Calculated properties

- Zr2MoSi2 (P4/mbm), +5.4% shear strain between [110] and [001]: DFT (PBEsol) reflectance at 589 nm 55.22 %, refractive index at 589 nm 3.758, extinction coefficient at 589 nm 3.306, refractive index at 193 nm 2.297, extinction coefficient at 193 nm 2.513
- Zn2Ga3AlIn2 (Immm): vdW-DF volume 22.1 Å³/atom